Computed values

* BaPbTe2 in P4/mmm: DFT (LDA) bulk modulus K 40 GPa
* Ti4CuNi in P4/mmm: r²SCAN+rVV10 E_f -0.21 eV atom⁻¹